Computed values

According to r²SCANh, MgCdZn2Si3As6S (space group No. 1) has an enthalpy of formation of -0.43 eV/atom.
According to r²SCAN, with independent particles, wurtzite indium nitride (space group No. 186) (gap: own, wavelength: 193, period: 100, width: 30, height: 150) has an optical constant n of the film at a wavelength of 193 nm of 1.96 and a film extinction coefficient at 193 nm of 0.99.
At the r²SCAN level, Ta6GeSb (space group No. 200) shows an enthalpy of formation of -0.17 eV/atom.
According to r²SCAN+U, CdMn7In16O32 (space group P-43m) has an enthalpy of formation of -1.93 eV/atom.